DFT results

| crystal | space group | method | result | lab value |
|---|---|---|---|---|
| LiLaTi2O6 | Pmc21, no. 26 | HSE06 | theoretical smallest direct gap 4.64 eV | - |
| BaPbP2S6 | Pc, no. 7 | HSE06 | theoretical smallest direct gap 3.29 eV | - |
| PbF3 | P1, no. 1 | r2SCAN+rVV10 | theoretical smallest direct gap 3.95 eV | - |
| lutetium oxyfluoride (LuOF) | Pca21, no. 29 | HSE06 | theoretical smallest direct gap 6.43 eV; density ρ 8.85 g cm⁻³; energy relative to competing phases 15 meV/atom | - |
| AlNbO4 | P-421m | r²SCAN | theoretical smallest direct gap 2.67 eV | - |
| LuAcS3 | Pnma, no. 62 | HSE06 | theoretical smallest direct gap 1.50 eV | - |
| SrI2-type calcium chloride | - | r2SCAN+rVV10 | theoretical smallest direct gap 6.14 eV | CaCl2 (Pnnm): band gap 10.5 eV (single crystal, XPS and quantum yield) |
| NaNbO2 | P63/mmc, no. 194 | HSE06 | theoretical smallest direct gap 2.42 eV | - |
| gallium niobate (GaNbO4) | C2/m, no. 12 | HSE06 | theoretical smallest direct gap 5.41 eV | - |
| Na3CuF6 | P21/c, no. 14 | PBE | theoretical smallest direct gap 1.73 eV | - |
| LiBaSb | Amm2, no. 38 | HSEsol | theoretical smallest direct gap 0.54 eV; density ρ 4.83 g cm⁻³ | - |
| Na2LiPS4 | P-42m, no. 111 | HSE06 | theoretical smallest direct gap 4.48 eV; density ρ 1.27 g cm⁻³; energy relative to competing phases 4 meV/atom | - |